{"formula": "Y4S3O4", "sg": "Amm2", "case": "at 1.5 GPa", "xc": "SCAN", "calculated E_gap [eV]": 2.57}
{"formula": "C14 TaCo2", "sg": "P63/mmc", "case": "+1.5% uniaxial strain along [11-20]", "xc": "r2SCAN", "calculated E_gap [eV]": 0.00}
{"formula": "barium aluminum zirconium oxide (BaAl2ZrO6)", "sg": "R32", "xc": "MS1", "calculated E_gap [eV]": 3.56}
{"formula": "CoPSe", "sg": "P21/c", "case": "at 6 GPa", "xc": "SOGGA11", "calculated E_gap [eV]": 0.00}
{"formula": "Ba3NiRu2Ir3As6", "sg": "F222", "case": "+1.2% biaxial strain in the (100) plane", "xc": "HSE06", "calculated E_gap [eV]": 0.00}
{"formula": "3R-WS2", "sg": "R3m", "case": "+1% uniaxial strain along [1-100]", "xc": "HSE06+D3", "calculated E_gap [eV]": 1.70, "measured": "unstrained WS2 (3R, R3m): optical gap 2.07 eV"}
{"formula": "Ta2Ni3 intermetallic", "sg": "P4/nmm", "xc": "LDA", "calculated E_gap [eV]": 0.00}
{"formula": "Al5P4As", "sg": "R-3m", "xc": "HSE06", "calculated E_gap [eV]": 0.00}